Q: What does B2GP-PLYP-D3(BJ)//ωB97X-D3(BJ) give for Sb⁻ formation from gaseous Sb(CF3) by electron attachment with loss of neutral CF3 (remark: not checked against measurements)?
A: The thermochemical onset at 0 K is 1.02 eV.

Q: What does RPBE give for ZrNi2Al5 [I4/mmm] (remark: not checked against measurements)?
A: The aa component of the squared intraband plasma frequency, (ħω_p,aa)² is 19.9 eV² and the squared Drude plasma frequency (ħω_p)² along c is 7.43 eV².

Task: estimate the HSE06 hybrid DFT result for La,Ge-codoped m-ZrO2 (P21/c), 12.5% La and 6.25% Ge per cation site, compensating V_O on 3.12% of O sites (stress-free, one quasi-random Zr26La4Ge2O62 cell) (remark: not checked against measurements; the monoclinic phase is strongly distorted).
Answer: shortest lattice parameter of the pseudocubic cell 5.196 angstrom, intermediate pseudocubic lattice parameter 5.227 angstrom and long-axis lattice parameter of the pseudocubic cell 5.390 angstrom

Q: What does HSE06-D3(BJ)//r2SCAN+rVV10 give for the reaction O-H* + O-AlMe(OiPr)* → (O)2Al(OiPr)* + CH4 (later ligand exchange; following O-H* + AlMe2(OiPr) → O-AlMe(OiPr)* + CH4; the grafted Al is bonded to two O of the surface) on amorphous InGaZnO4 with an areal OH density of 6.9 groups/nm² (1.16 nm² cell) (remark: r2SCAN+rVV10 missed its lab check on barriers; one patch of a glass that a learned potential made)?
A: The activation barrier is 2.04 eV and the reverse barrier height with respect to an intermediate is 1.89 eV.

Q: What does r2SCAN meta-GGA give for Al migration by the interstitial mechanism in HfSiO4 [I41/amd] (path: the lowest for long-range travel along one line, charge +3) (remark: not checked against measurements)?
A: The energy barrier to migration with the cell volume changed hydrostatically by -1.5% is 0.582 eV, the energy barrier to migration with the cell volume changed hydrostatically by +1.5% is 0.473 eV, the migration barrier E_m (ε_biaxial = -2%, (001) plane) is 0.702 eV, the migration barrier E_m (ε_biaxial = +2%, (001) plane) is 0.370 eV, the migration energy at -1% strain under uniaxial stress along [100], most favorable orientation is 0.633 eV and the migration energy at +1% strain under uniaxial stress along [100], most favorable orientation is 0.555 eV.

Q: What does harmonic transition-state theory on rev-vdW-DF2 give for the reaction SiH3I* → SiH3* + I* on Mo(321) (remark: this method missed its lab check on barriers; it probably has a faster way to split; no saddle, as the path falls straight to the products; a reactant or product has no intact minimum)?
A: The log10 of the backward rate constant in site⁻¹ s⁻¹ at 300 °C and unit coverages is -7.0.

Q: What does DD-r2SCAN give for Re on Hf's site in monoclinic HfO2 [P21/c] (net spin 1 μB at charge -4 and 0 μB at charge -5) (remark: an unsure charge correction; the host also self-traps holes; such values missed their lab check)?
A: The photon energy of vertical emission on hole capture at charge -5, if radiative is 4.81 eV and the vertical optical transition energy for hole ionization at q = -4 is 6.47 eV.

Q: What does r2SCAN meta-GGA give for a Ge atom occupying a La lattice site in hexagonal La2O3 [P-3m1] (in its lowest form at each charge) (remark: not checked against measurements)?
A: The min eig(P_ij), elastic dipole tensor, q = +1, E_F − E_VBM = 0 (positive for expansion) is -8.6 eV, the intermediate principal component of the defect elastic dipole in charge state +1, Fermi energy at the valence-band maximum, positive for a defect that expands the host is -8.6 eV and the largest principal value of the elastic dipole tensor in charge state +1 with the Fermi level at the VBM (positive for lattice expansion) is 4.8 eV.

Q: What does scalar-relativistic LDA give for an isolated neutral Mn–Hg atom pair (lowest electronic state found, spin-unrestricted) (remark: unlike r2SCAN's)?
A: The net number of unpaired electrons at 1.5 Å is 3 and the net number of unpaired electrons at 1.6 Å is 3.

Task: estimate the rev-vdW-DF2 result for Mo((CH3)3CN)2(CH3NCH2)(N(CH3)2) adsorbed on Si-terminated hexagonal MoSi2(10-11).
Answer: d(Mo_ads–Si_surf), shortest 2.90 angstrom, d_min(Mo_ads-Mo_surf) 3.02 angstrom, d(C_ads–Si_surf), shortest 1.91 angstrom, d(N_ads–Si_surf), shortest 1.86 angstrom, longest intra-adsorbate Mo-N bond length 2.28 angstrom and longest intra-adsorbate C-N bond length 1.57 angstrom

Q: What does r2SCAN meta-GGA give for an O atom (bonded to 4 Ga; 3.57 Å from the defect) at an O vacancy (charge +2; the missing O was bonded to 2 Ga and 2 Zn; nearest metals Ga at 2.2 Å, Ga at 2.4 Å, Zn at 2.5 Å, Zn at 2.7 Å and Ga at 3.0 Å) in amorphous GaZnO_x (Ga/Zn = 5/1) (remark: not checked against measurements; a learned potential made the glass; includes a lasting rearrangement of the glass; without the cell's charged background, about 0.2 eV higher per unit of positive charge; with the core hole its sign may differ)?
A: The initial-state O 1s core-level shift (CLS) from the mean O binding energy in the defect-free film is 0.55 eV and the initial-state contribution to the O 1s binding energy shift, referenced to the same atom with no defect present is 0.23 eV.

Task: estimate the DFT (PBEsol) result for Mn substituting for Al at the Σ5 (310)[001] symmetric tilt grain boundary in CsCl-type RuAl (1.18 solute atoms per nm²) (remark: not checked against measurements; the functionals disagree on the sign).
Answer: lowest segregation energy relative to the same kind of site in bulk RuAl (negative if bound) 0.06 eV

Q: What does r2SCAN+rVV10 give for the band of the Si-N stretch of NH2 bonded to Si (mixed with the motion of the slab's own bonds; one mode per cell) at the reacting site after the step N-MoF5* + NH3 → N-MoF4(NH2)* + HF (earlier: MoF6 binds at N-H and loses F as HF; one surface proton had also moved) on β-Si3N4(0001) with 6.0 NH2 and 6.0 NH per nm² (1.5 nm² cell) (remark: the product may have lower forms)?
A: The mean bond length ⟨r⟩ of the stretching bonds is 1.725 angstrom and the interatomic force constant along the bond axis, from the Cartesian Hessian is 20.6 eV/Å².

Task: estimate the HSE06 hybrid DFT result for L21 Ni2ScAl (r2SCAN structure).
Answer: average carrier speed at the Fermi level 6.92 ×10⁵ m/s

Q: What does HSE06-D3(BJ)//r2SCAN+rVV10 with a CCSD(T) cluster correction give for the etch step (*Ge)SiHF2 + HF(g) → *GeH + SiHF3(g) (HF breaking the last Si-Ge back bond) on (111) surface of germanium with every outermost atom terminated by a single hydrogen atom (1.25 nm² cell) (remark: r2SCAN+rVV10 missed its lab check on barriers)?
A: The activation energy from the adsorbed state is 1.67 eV, the ΔE‡ measured from the separated reactants is 1.46 eV and the transition-state energy relative to the adsorbed products is 2.91 eV.

Q: What does r2SCAN+rVV10 give for HfO2:Si (Pca2₁, Si on 6.25% of cation sites) ((001) film at 0% biaxial strain, one quasi-random Hf30Si2O64 cell, uniform polarization reversal through the tetragonal structure) (remark: not checked against measurements; the tetragonal structure is distorted)?
A: The activation barrier for ferroelectric switching is 32.8 meV per formula unit, the energy of the polarization-reversed state with respect to the starting state, for a fixed dopant arrangement is 16.3 meV per formula unit and the switched charge density along c divided by two (P_s) is 41.6 μC/cm2.

Q: What does ωB97M-V//ωB97X-D3(BJ) give for the gas-phase dissociative electron attachment e⁻ + B(OH2) → B⁻ + H2O (remark: not checked against measurements; the neutral has a lower form)?
A: The thermochemical onset at 0 K is -0.09 eV.

Task: estimate the PW6B95-D3(BJ)//ωB97X-D3(BJ) result for the product complex of the gas-phase reaction CoCp(CO)2 + Si(NH2)4 → Co(NHSi(NH2)3)(CO)2 + CpH (singlet; second reactant: a molecular model of an amino group; surface modeled: silicon nitride) (remark: not checked against measurements).
Answer: H(298 K) − ΣH(free reactants, 298 K) 86.5 kJ mol⁻¹

Task: estimate the r2SCAN ΔSCF on r2SCAN+rVV10 geometries result for an N atom (bonded to N, and to Ti of the surface) of intact adsorbed N2O on clean TiN(100) surface (coverage 0.86 per nm²) (remark: not checked against measurements; at best metastable, as a reacted form is lower).
Answer: N 1s binding energy shift relative to N bonded to N in gas-phase N2O, after adding the work function of the adsorbate-free surface -8.10 eV, initial-state part of the N 1s XPS chemical shift relative to nitrogen bonded to one neighboring nitrogen in N2O vapor (work function of the surface before adsorption added) -2.97 eV and final-state contribution to the N 1s core-level shift relative to N bonded to N in gas-phase N2O after adding the work function of the adsorbate-free surface -5.13 eV

Q: What does r2SCAN meta-GGA give for an In atom (bonded to 6 O; 3.49 Å from the defect) at an O vacancy holding one H (charge -1; as H on metal; the missing O was bonded to 2 In and 1 Ga; nearest metals In at 1.9 Å, In at 2.1 Å, Ga at 2.9 Å, In at 3.1 Å and Ga at 3.2 Å) in amorphous In-Ga-Zn-O (In:Ga:Zn = 4:2:3) (remark: not checked against measurements; a learned potential made the glass; it may ionize in a larger cell; metals trap two of the electrons, and in HSE06 such forms are almost never as stable as charge +1; includes a lasting rearrangement of the glass; without the cell's charged background, about 0.2 eV higher per unit of positive charge; with the core hole its sign may differ)?
A: The initial-state In 1s core-level shift (CLS) from the mean In binding energy in the defect-free film is 0.03 eV and the initial-state contribution to the In 1s binding energy shift, referenced to the same atom with no defect present is 0.06 eV.

Task: estimate the HSE06 on r2SCAN geometries result for a Zn atom (bonded to 4 O at 1.87 to 2.11 Å) in amorphous In-Ga-Zn oxide (In:Ga:Zn = 1:3:6) (defect-free, quenched sample 4) (remark: such values missed their lab check; a learned potential made the glass).
Answer: ⁶⁷Zn quadrupolar coupling constant C_Q -31.7 MHz

Q: What does rev-vdW-DF2 give for a single Se atom adsorbed on free-standing pentagonal PdSe2 monolayer (remark: depends on the cell's size; not checked against measurements)?
A: The binding energy of the free neutral atom to the sheet (positive if bound) is 2.15 eV.

Task: estimate the PBEsol + Landauer transport result for the L12 Al3Sc Σ5 (310)[001] symmetric tilt boundary with Si replacing Al (0.95 solute atoms per nm²) (remark: the same calculation in r2SCAN missed its lab check on pure metals' clean boundaries; may not be converged).
Answer: impurity-induced excess boundary resistance (resistance × area) 0 fΩ m², specific resistance 1.75 fΩ m², mean reflection coefficient for electrons 50.5 % and ballistic Landauer conductance per unit area 0.2879 ×10¹⁵ S/m²

Task: estimate the RPBE//r2SCAN+rVV10 result for the etch reaction Ru(s) + HCOOH(g) → Ru(HCOO)(g) + 0.5 H2(g) of bulk Ru [P63/mmc] (remark: only r2SCAN+rVV10 has a lab check's verdict).
Answer: energy change of the overall reaction per etched atom 5.11 eV

Task: estimate the r2SCAN+rVV10 result for a substrate-free ZrO2 film with a thickness of 8 cation layers, cut parallel to the (101) plane of the polar Pca21 crystal (polar axis c, with 3 H2O taken up on each face per 37 Å² cell) (remark: not checked against measurements; it may have no barrier to the lower form; only metastable).
Answer: mean cation Bader charge Q_B in cation layer 1 from the positively polarised surface 2.70 e, mean cation Bader charge Q_B in cation layer 2 from the positively polarised surface 2.67 e, mean cation Bader charge Q_B in cation layer 3 from the positively polarised surface 2.69 e, mean cation Bader charge Q_B in cation layer 4 from the positively polarised surface 2.68 e, mean cation Bader charge Q_B in cation layer 5 from the positively polarised surface 2.69 e and mean cation Bader charge Q_B in cation layer 6 from the positively polarised surface 2.68 e

Q: What does RPBE give for AlB2-type TaB2 (remark: not checked against measurements)?
A: The areal ballistic conductance for transport normal to the (0001) plane is 1.29 ×10¹⁵ S/m², the areal ballistic conductance for transport normal to the (10-10) plane is 1.27 ×10¹⁵ S/m², the areal ballistic conductance for transport normal to the (11-20) plane is 1.28 ×10¹⁵ S/m², the areal ballistic conductance for transport normal to the (10-11) plane is 1.27 ×10¹⁵ S/m² and the direction-averaged specific Sharvin conductance is 1.28 ×10¹⁵ S/m².

Q: What does r2SCAN+rVV10 give for La/Ta co-substituted Pca2₁ HfO2 (La on 6.25% of cation sites, Ta on 6.25% of cation sites) (stress-free, one quasi-random Hf28La2Ta2O64 cell) (remark: not checked against measurements)?
A: The unit-cell edge length a is 5.255 angstrom, the b is 5.058 angstrom and the lattice constant c is 5.079 angstrom.

Task: estimate the CCSD(T)//PBE0-D3(BJ) result for the gas-phase reaction [GaMe2(OEt)]2 → 2 GaMe2(OEt) (remark: not checked against measurements).
Answer: 298 K dissociation enthalpy 197.0 kJ mol⁻¹

Task: estimate the ωB97X-D3(BJ) result for gaseous SnH(NH2)3⁺ (doublet, cation of: triamidohydridotin).
Answer: Hirshfeld partial charge on tin 0.77 e, charge from Hirshfeld population analysis on the lone H bound to the central Sn -0.02 e, q_min (Hirshfeld, one amido ligand) -0.06 e, highest net Hirshfeld charge of any amide (NH2) ligand 0.36 e, Hirshfeld spin population ρ_spin(Sn) 0.03 and integrated spin density on the monoatomic H ligand of the central Sn (Hirshfeld partitioning) 0.00

Task: estimate the scalar-relativistic r2SCAN result for an isolated neutral Rh–In atom pair (lowest electronic state found, head-on collision, by centre-of-mass energy) (remark: not checked against measurements).
Answer: r_min at 1000 eV 0.705 angstrom and r_min at 3000 eV 0.508 angstrom

Task: estimate the r2SCAN+rVV10 result for a Ge atom (in Ge2H5; bonded to 2 H and Ge, and to 3 Cu of the surface) of reacted Ge2H6 (split into Ge2H5 (on Cu) and H (on Cu)) on bare Cu(111) (coverage 1.14 per nm²) (remark: other products may be lower).
Answer: shortest Ge–H bond 1.53 angstrom, maximum Ge–H bond length 1.68 angstrom, bonded Ge–Ge distance 2.44 angstrom, minimum Ge–Cu bond distance to the substrate 2.45 angstrom, longest adsorbate–surface Ge–Cu bond 2.56 angstrom and height above the topmost non-hydrogen atom of the adsorbate-free surface 2.0 angstrom

Task: estimate the ωB97M-V with measured sublimation enthalpies and rev-vdW-DF2's formation energy of the solid result for the reaction Pt(CH3)2(CO)2(g) + SiH3N(CH3)2(g) → PtSi(s) + CH3NCH2(g) + 2 CO(g) + 2 H2(g) + 2 CH3(g) (remark: this method missed its lab check).
Answer: ΔH_rxn(298 K) 2.78 eV